compound  space group  case  theory  remark  result
CHNH2* → CHNH* + H* on Al/Sc-terminated Al3Sc(111)  -  -  rev-vdW-DF2  not checked against measurements  reaction energy at infinite separation of the adsorbed species -0.24 eV
gas-phase dissociative electron attachment e⁻ + CrMe → Cr⁻ + CH3  -  -  CCSD(T)//ωB97X-D3(BJ)  not checked against measurements  E_th (thermochemical, 0 K) 1.36 eV
Sr3Ge2N2  P21/m  crystal structure from r2SCAN, cell edges b, a, c in order of increasing length  HSE06 + Boltzmann transport with a constant mean free path  the same calculation in r2SCAN missed its lab check; so anisotropic that a polycrystal's value can lie far from the mean; numerically unsure, as it hardly conducts in one direction  ordinary ⟨R_H⟩ (295 K, B → 0, orientation average) 0.510 ×10⁻¹⁰ m³/C
Si-Si bond cleavage in SiH2(OH)-SiF3 (a cluster model of silicon) by OH⁻ in aqueous solution  -  microsolvated by 3 extra waters, 1 mol/L etchant, associative route  PBE0-D3(BJ)/SMD//B3LYP-D4  this method missed its lab check  effective activation Gibbs energy at 25 °C (maximum rise above the lowest preceding minimum, reactants included) 49.1 kJ mol⁻¹; log₁₀(k_TST/s⁻¹) per bond (25 °C, [etchant] = 1 M) 4.2
α-cristobalite SiO2(101) with 4.9 single Si-OH groups per nm²  -  reaction B-O-H* + Hf(NMe2)4 → B-O-Hf(NMe2)3* + HNMe2 (next cycle's ligand exchange; following O-H* + BCl3 → O-BCl2* + HCl and then O-BCl2* + H2O → O-BCl(OH)* + HCl and then O-BCl(OH)* + H2O → O-B(OH)2* + HCl; the grafted B is bonded to one O of the surface), surface cell area 1.63 nm²  r2SCAN+rVV10  -  d(Hf-O) of the new bond, product 2.01 Å
lutetium–gold neutral-atom pair in isolation  -  lowest-energy state found, with respect to the isolated atoms  scalar-relativistic r2SCAN  not checked against measurements  pair interaction energy at an interatomic distance of 1 Å 289.6 eV; pair interaction energy at an interatomic distance of 1.1 Å 178.1 eV; pair interaction energy at an interatomic distance of 1.2 Å 111.3 eV; pair interaction energy at an interatomic distance of 1.3 Å 70.13 eV; pair interaction energy at an interatomic distance of 1.4 Å 44.16 eV; pair interaction energy at an interatomic distance of 1.5 Å 27.47 eV
HfSiO4  I41/amd  interstitial W, in the lowest form on its migration path  HSE06  not checked against measurements  relaxation volume (charge state +2, electron reservoir at the VBM) 13.3 Å3; ΔV_rel (q = +2, E_F = E_C) 21.2 Å3
2×1-reconstructed clean Si(001)  -  reaction SiH3CH3(g) → SiH2CH3* + H* (dissociative adsorption) at the two atoms of one dimer (bare Ge and bare Ge), surface cell area 2.36 nm²  RPBE//r2SCAN+rVV10  r2SCAN+rVV10 missed its lab check on barriers  activation energy from the adsorbed state 0.69 eV; apparent barrier referenced to separated reactants 0.68 eV; reverse activation energy 1.60 eV
substrate-free Hf0.5Zr0.5O2 film 8 cation layers thick, cut parallel to the (-101) plane of the monoclinic P21/c crystal  -  alternating Hf/Zr layers, NH substituted for O at 3 site(s) per 35 Å² cell on each side  HSE06 on r2SCAN+rVV10 geometries  not checked against measurements; sensitive to the arrangement of H; the k-mesh can miss a band edge  IP (average of both sides) 5.34 eV; E_vac − E_CBM averaged over both faces 0.78 eV; calculated band gap E_g (counting any surface states) 4.57 eV
iodine–tantalum neutral-atom pair in isolation  -  unrestricted formalism, lowest electronic state obtained  scalar-relativistic r2SCAN  -  excess of α over β electrons at an interatomic distance of 1 Å 0.00; excess of α over β electrons at an interatomic distance of 1.1 Å 0.00; excess of α over β electrons at an interatomic distance of 1.2 Å 0.00; excess of α over β electrons at an interatomic distance of 1.3 Å 0.00; excess of α over β electrons at an interatomic distance of 1.4 Å 2; excess of α over β electrons at an interatomic distance of 2.2 Å 4
hydroxylated anatase TiO2(001) surface (4.7 terminal OH/nm²)  -  surface Ti atom (bonded to 5 O, and to N of the adsorbate; 1.5 Å below the adsorbate-free surface's top heavy atom) beside the adsorbed product of the step O-H* + O-Ti(NMe2)3* → (O)2Ti(NMe2)2* + HNMe2 (earlier: Ti(NMe2)4 binds at O-H and loses NMe2 as HNMe2), adsorbate coverage of 0.78 per nm²  r2SCAN ΔSCF on r2SCAN+rVV10 geometries  its lab check passed, but had no case like this; the real surface's full reconstruction is left out; the product may have lower forms; less sure for a transition metal in a compound  initial-state part of BE(Ti 2p3/2) − BE(substrate Ti 2p3/2) -0.37 eV
ordered Ga0.125Al0.875N  Cm  substitutional zinc on the gallium site, ordered phase of the alloy  r2SCAN with HSE06 band edges + a polaron self-interaction correction  this method missed its lab check on levels  zero-phonon energy for electron capture at a centre of charge 0 3.98 eV; Franck-Condon shift d_FC for capture of an electron by a center of charge 0 0.53 eV; avg. phonon energy (e⁻ capture at q = 0) 76 meV; lower bound on the Huang–Rhys factor S for electron capture in charge state 0 6.9; classical energy barrier to non-radiative electron capture by the defect in charge state 0 5.65 eV; emission FWHM at room temperature for electron capture in charge state 0 0.50 eV
scandium–molybdenum neutral-atom pair in isolation  -  lowest-energy state found, with respect to the isolated atoms  scalar-relativistic LDA  not checked against measurements  pair interaction energy at an interatomic distance of 0.6 Å 867.6 eV; pair interaction energy at an interatomic distance of 0.7 Å 514.7 eV; pair interaction energy at an interatomic distance of 0.8 Å 299.8 eV; pair interaction energy at an interatomic distance of 0.9 Å 176.6 eV; pair interaction energy at an interatomic distance of 1 Å 107.0 eV; pair interaction energy at an interatomic distance of 1.1 Å 64.85 eV
wurtzite GaN  P63mc  Al on Ga's site next to a vacancy of Ga, charge -2, spin 1/2, about C1 symmetry, nucleus: Al with 4 N at 1.80 to 1.92 Å, part of the defect, 3.88 Å from the atom with the most spin  PBEsol on HSE06 geometries  -  ²⁷Al quadrupolar coupling constant -8.78 MHz; N↑ − N↓ in the atom's Voronoi cell 0.000 electrons
Si3N4 on the polar faces of Al0.25Ga0.75N  -  N atom (bonded to 3 Ga at 1.86 to 1.87 Å; 5.6 Å from the defect's centre; 0.8 Å into the Al0.25Ga0.75N from the interface at the N face (000-1) of Al0.25Ga0.75N) at an N vacancy (charge -1; 1.4 Å into the amorphous Si3N4 from the interface at the N face (000-1) of Al0.25Ga0.75N) in a stack  PBEsol ΔSCF on HSE06 geometries  atoms' shifts narrowly missed their lab check; one small model of the interface; not converged with the cell's size  defect-induced shift in the N 1s binding energy of the same atom -0.36 eV; N 1s chemical shift due to initial-state effects, relative to the same atom in the defect-free system -0.39 eV
alpha-aluminum oxide  R-3c  defect pair of substitutional carbon on the aluminum site and an aluminum vacancy, charge 0, spin 1, about C1 symmetry, nucleus: Al with 6 O at 1.89 to 1.95 Å, part of the defect, 3.71 Å from the atom with the most spin  r2SCAN on HSE06 geometries  the ground state is unsure  ²⁷Al quadrupolar coupling constant 3.48 MHz; N↑ − N↓ in the atom's Voronoi cell 0.000 electrons
the reaction Al(Me-amd)Cl* → AlCl* + Me-amd* on Al/Ni-terminated NiAl(110)  -  Me-amd: N,N'-dimethylacetamidinate  RPBE//rev-vdW-DF2  no saddle was found on the path  ΔE_max of the proposed path vs. adsorbed reactant 0.82 eV
reaction 2 Ru(dmbd)(CO)3(g) + 3 SiH3N(CH3)2(g) → Ru2Si3(s) + 3 CH3NCH2(g) + 6 C2H2(g) + 6 CO(g) + 10 H2(g)  -  dmbd: 2,3-dimethylbutadiene  ωB97M-V with measured sublimation enthalpies and rev-vdW-DF2's formation energy of the solid  this method missed its lab check  heat of reaction at 298 K (ΔH) 17.41 eV
Se adatom at the S surface of suspended single-layer Janus 2H-WSSe  -  -  dielectric-dependent range-separated hybrid r2SCAN  a charge is only barely stable  most stable charge state for E_F at midgap 0.00 e; highest thermodynamically stable charge state 1 e; lowest stable charge state -1 e
wurtzite-type AlN with zinc substituted on 8.33% and hafnium on 8.33% of the cation sites  -  (0001)-oriented film at -3% biaxial strain, single Al40Zn4Hf4N48 special quasirandom structure  GGA-PBEsol  the same calculation in HSE06 missed its lab check  calculated band gap E_g (counting any defect levels) 2.43 eV
magnesium oxide  Fm-3m  substitutional lithium on the magnesium site, atoms exchanged with reservoirs of the pure elements  HSE06  not checked against measurements  defect formation energy at mid-gap 1.47 eV; stable charge state q at midgap E_F -1 e; defect formation energy of the 0 charge state for E_F at the valence band edge 4.36 eV; defect formation energy of the -1 charge state for E_F at the valence band edge 4.74 eV
the aqueous cleavage of the Si-O bond of Si(CH3)2(OH)-OSiH3 (a cluster model of a low-k organosilicate) by HF with H3O⁺  -  3 further explicit waters, etchant at 1 mol/L, its parts already together, direct path with no adduct  ωB97M-V/SMD//B3LYP-D4  this method missed its lab check; the change with temperature is unreliable  effective activation Gibbs energy at 80 °C (maximum rise above the lowest preceding minimum, reactants included) 90.8 kJ mol⁻¹; base-10 logarithm of the per-bond Eyring rate in s⁻¹ at 80 °C and a pre-associated etchant concentration of 1 mol L⁻¹ -0.6
Mo(NH2)F6* → MoF6* + NH2* on the Mo/N-terminated β-Mo2N(001) surface  -  -  r2SCAN+rVV10//rev-vdW-DF2  this method puts whole depositions too far uphill; may include the slab's own magnetism  reaction energy at infinite separation of the adsorbed species -0.64 eV
carbon  Fd-3m  boron interstitial, in the q = -1 charge state  PBEsol (partly with r2SCAN force constants) + T-matrix  not checked against measurements; from a small supercell, whose images affect the defect strongly  phonon frequency at the scattering resonance 11 THz